Computed values

Within r2SCAN, GaZnNi₂ (space group P4/mmm, no. 123) is found to have a Ga 4p orbital occupancy per atom of 2.8 and a gallium 4p band centre (filled states only, Fermi level at zero) of -4.49 eV. Within r2SCAN, NdNiSb2 (space group P4/nmm) is found to have a heat of formation of -0.81 eV per atom. GaNi₆Te₂ (space group I4mm, no. 107) was studied in r2SCAN, where its principal component of the electric field gradient at the gallium site equals -1.10 ×10²¹ V/m², its Ga quadrupolar asymmetry parameter ηQ equals 0.00, its magnitude of CQ(Ga) equals 4.57 MHz and its highest Ga NQR frequency equals 2.28 MHz. The 121Sb Mössbauer parameters of Sb₃O₄F (space group P2/c, no. 13) was studied in r2SCAN, where its average Mössbauer isomer shift (IS) referenced to InSb equals -4.28 mm/s.